Calculated properties

According to DFT-PBEsol, a bismuth-for-manganese substitution in LiCu3MnSe4 in P-43m, no. 215 (1 out of 4) has a density of states within about 0.4 eV of the Fermi level of 0.379 states/eV per atom, a spin polarisation near the Fermi level of 82.23 %, a net spin moment of the cell of 8 μB and a largest spin moment on one atom of 2.868 μB.
According to DFT (r2SCAN), SrPdIn4 in P21/m, no. 11 has a density of states within about 0.4 eV of the Fermi level of 0.375 states/eV per atom.
According to optPBE-vdW, a niobium-for-titanium substitution (site 2 of 2) in TiAl3 in I4/mmm, no. 139 (12.5% Nb substitution) has a density of states within about 0.4 eV of the Fermi level of 0.372 states/eV per atom.
According to DFT-PBEsol, Pt6SnPb in P4/mmm has a density of states within about 0.4 eV of the Fermi level of 0.341 states/eV per atom and an energy of mixing from Pt3Sn and Pt3Pb in the Pm-3m structure of 1.112 meV/atom.